Simulation summary

the Ga2NiLu (0 1 0) surface (Cmcm) was studied in RPBE, where its adsorption energy of O by RPBE equals -1.47 eV, its adsorption energy of CO by RPBE equals -1.01 eV and its adsorption energy of O less that of CO by RPBE equals -0.46 eV.
the InPdY (11-21) surface (P-62m) (slab: large) was studied in RPBE, where its adsorption energy of O by RPBE equals -2.022 eV.